First-principles data

Cs2SnF2Br4 (space group C2/m) by PBEsol => volume 32.6 Å³/atom